| Formula | Case | Theory | Remark | C_Q(⁶⁷Zn) [MHz] |
|---|---|---|---|---|
| amorphous InGaZnO4 cooled from the melt at 3 K/ps | Zn atom (bonded to 4 O; 3.43 Å from the defect) at an O vacancy holding two H (charge +2; as one H on metal and a hydroxyl; the missing O was bonded to 2 In and 1 Zn; nearest metals In at 2.1 Å, Zn at 2.1 Å, In at 2.2 Å, Ga at 2.9 Å and Zn at 3.4 Å) | HSE06 on r2SCAN geometries | such values missed their lab check; a learned potential made the glass | -23.1 |